Computed values

RPBE predicts that Co diffusion along the coincidence interface of Cu(111) with N-terminated wurtzite AlN(000-1) (near-coincidence 13:9 cell, rotated through 13.9°, AlN layer under -2.2% and -2.2% in-plane strain) (remark: the same calculation in r2SCAN missed its lab check; an idealized interface; may depend on the cell's width; the cell's two interfaces act on each other across the thin layer) has an Em(Co_i) along [1̄01], interstitial or interstitialcy of 0.68 eV and an Em(Co_i) along [12̄1], interstitial or interstitialcy of 0.68 eV.